Computed values

Compound	Space group	Case	experiment	Functional	Remark	Result
HfTiO4	Pmc21, #26	-	HfTiO4 (orthorhombic, Pbcn): optical gap 3.42 eV (film, as deposited, indirect allowed transition, XPS Hf:Ti 0.48:0.52, optical absorption)	LDA	-	calculated max. energy gap near E_F 2.726 eV; calculated electronic gap between occupied and empty levels 2.726 eV
PtS2	-	atomically thin sheet	-	r²SCAN	-	electron affinity χ 4.66 eV
AgTaS3	Cmcm, #63	substitutional P on the S site (P_{S}) (4-fold site), P doping level: 8.33%	-	optB88-vdW	-	electronic DOS in a window of about ±0.4 eV centered on the Fermi energy 0.182 states/eV per atom
(010) TaMo surface	Cmmm, #65	film thickness 9.3 Å	-	PET-MAD-S 1.6 (machine-learned potential)	-	specific surface energy 2.64 J m⁻²
(110) WP2 surface	C2/m, #12	film thickness 8.7 Å	-	GGA-PBEsol	-	electron work function 4.95 eV
Zr5Al2C3	C2/m, #12	substitutional W on the Zr site (W_{Zr}) (site 3 of 3), 1 of 15 replaced	-	r²SCAN	-	substitutional energy 1.13 eV
NiCu2	-	slab cut parallel to the (111) plane, ≈13 Å thick, Cu → V substitution at the outermost Cu sites	-	GGA-PBE	-	mean distance to the closest neighbouring atom 2.357 Å; thickness excluding van der Waals radii 10.90 Å; separation between a replacement atom and the closest atom in the rest of the thin film 2.321 Å
Ti2SiGe	P-6m2, #187	-	-	rSCAN	doubtful: the average over energy may be far from the value at the Fermi level itself, and can even change the other way	electronic DOS in a window of about ±0.4 eV centered on the Fermi energy 0.454 states/eV per atom
InBr3	C2/m, #12	atomically thin sheet, 2L	-	LDA	-	valence band maximum below the vacuum level 7.02 eV
Pt2Al3	P-3m1	-	-	PET-MAD-S 1.6 (machine-learned potential)	-	atomic volume 16.0 Å^3/atom
(101) Bi2O2Te surface	I4/mmm, #139	film thickness 3.8 Å	-	GGA-PBEsol	-	specific surface energy 0.44 J m⁻²
ZrTi2C	P63/mmc, #194	substitutional P on the C site (P_{C}), P doping level: 12.5%	-	GGA-PBEsol	-	electronic DOS in a window of about ±0.4 eV centered on the Fermi energy 0.889 states/eV per atom
ZrHfCN	R3m, #160	neutral Hf on the Zr site (Hf_{Zr}), 28-site supercell	-	GGA-PBEsol	-	electronic DOS in a window of about ±0.4 eV centered on the Fermi energy 0.234 states/eV per atom
Bi4SeS5	Pm	-	-	revPBE+D3(BJ)	doubtful: it includes the strain energy of another functional's geometry	formation energy from the elements -0.51 eV atom⁻¹
MgGeN2	P3m1, #156	substitutional In on the Ge site (In_{Ge}), 1 of 9 replaced	-	HSE03	-	total magnetic moment per cell 1 μ_B; maximum local spin moment 0.338 μ_B
SnGeSeTe	P21/m, #11	atomically thin sheet, 2L	-	rev-vdW-DF2	-	electron affinity χ 4.14 eV
Nb2MoN3	P-6m2	C substituting for N (next to 3 Mo and 3 Nb), 1 in 12	-	GGA-PBEsol	-	cell parameter a 2.915 Å; unit-cell parameter c 8.498 Å; mean distance between the dopant and its 6 nearest neighbours 2.194 Å; per-atom volume change ΔV/V_0 0.238 %
TiMo7N8	P3m1, #156	substitutional F on the N site (F_{N}) (site 2 of 4), 1 of 16 replaced	-	r²SCAN	-	substitutional energy -0.44 eV
(101) LaRu2P2 surface	I4/mmm, #139	film thickness 3.8 Å	-	PW91	doubtful: it includes the strain energy of another functional's geometry	specific surface energy 1.51 J m⁻²
SnSi3Ge4	Cm, #8	-	-	SCAN	doubtful: it includes the strain energy of another functional's geometry	formation energy from the elements 0.07 eV atom⁻¹
WSi2	-	slab cut parallel to the (0001) plane, ≈9 Å thick, Si → Sn substitution at the outermost Si sites	-	RPBE	-	calculated band gap 0.00 eV
C11b NbSi2	I4/mmm	(100) surface, 8.2 Å film	-	r²SCAN	-	electronic DOS in a window of about ±0.2 eV centered on the Fermi energy 0.473 states/eV per atom
BaSrHf2O6	Amm2, #38	-	-	GGA-PBEsol	-	bulk modulus 157 GPa
CeZr3O8	Amm2, #38	-	-	GGA-PBEsol	-	cell parameter a 3.651 Å; unit cell dimension b 7.269 Å; unit-cell parameter c 10.46 Å
KRbHg7	P3m1, #156	-	-	optB86b-vdW	-	calculated band gap 0.00 eV
Hf2TiC3	Immm, #71	-	-	SevenNet-l3i5 (machine-learned potential)	-	G_Hill 178.4 GPa; Hill Young's modulus E_H 429.0 GPa; ν (Hill average) 0.202; v_L (polycrystal) 6.807 km s⁻¹; shear sound speed (polycrystalline) 4.159 km s⁻¹; elastic Debye temperature θ_D 600.1 K
NbSSe	R3m	sheet, 2 layers	-	PBE+D3(BJ)	doubtful	electron work function 5.64 eV
InGa2ScO6	Cm, #8	-	-	GGA-PBEsol	-	atomic volume 11.6 Å^3/atom
(0001) MoSnSi surface	P3212, #153	film thickness 9.3 Å	-	vdW-DF-cx	doubtful: it includes the strain energy of another functional's geometry	specific surface energy 1.57 J m⁻²
HfZrS2Se2	P3m1	As substituting for S (next to 3 Zr), 1 in 8	-	PBE+D3(BJ)	-	cell parameter a 3.668 Å; unit-cell parameter c 11.74 Å; mean distance between the dopant and its 3 nearest neighbours 2.667 Å; per-atom volume change ΔV/V_0 -0.920 %
As4SO2Se3	-	atomically thin sheet	-	LDA	doubtful	electron affinity χ 4.76 eV
ZrMo2	I41/amd	under -0.8% of biaxial strain in the (001) plane	-	LDA	-	electronic DOS in a window of about ±0.4 eV centered on the Fermi energy 0.620 states/eV per atom